r2SCAN+rVV10 and r2SCAN gives defect chalcopyrite ZnIn2Te4 an electron Fröhlich coupling constant of 0.277, an electron polaron stabilization energy of 5.7 meV, a m*_pol (electron) of 0.14 mₑ, a Fröhlich electron-phonon coupling parameter for holes of 0.492, a hole polaron stabilization energy of 10 meV and a polaron-renormalized hole effective mass of 0.43 mₑ.

r2SCAN and HSE06 predicts that Cu2ZrF8 (space group I222) has an ε∞ of 2.41, an ε0 − ε∞ of 4.83, an index of refraction (n) of 1.55, a Δn of 0.065, a sub-bandgap reflectance of 0.047 and an αel of 10.6 Å³ per formula unit.